Calculated properties

compound & space group & case & theory & remark & a_iso(⁶⁷Zn) [MHz] & axial component (A∥ − A_iso)/2 of the ⁶⁷Zn hyperfine tensor [MHz] \\
\hline
wurtzite zinc monoxide & P6_3mc, No. 186 & substitutional Pd impurity at the Zn site (Pd(Zn)), charge -1, spin 1/2, about Cs symmetry, nucleus: Zn with 4 O at 1.97 to 1.98 Å, 5.05 Å from the atom with the most spin & r2SCAN on HSE06 geometries & the isotropic part lacks core polarization & 4.16 & 0.34 \\